Compound & Space group & Method & Remark & Highest-frequency Γ mode without LO–TO splitting [cm-1] & measured \\
\hline
PbTiO3 & R3m & r2SCANh & without LO-TO splitting & 596 & PbTiO3 (tetragonal, P4mm): highest zone-centre phonon 794 cm⁻¹ (single crystal, A1(LO3) mode, Raman) \\
tungsten trioxide & P6₃/mcm & r²SCAN & without LO-TO splitting & 1056 & - \\